Calculations on Si3C in P63mc, #186 with HISS yield a calculated energy gap of 0.00 eV.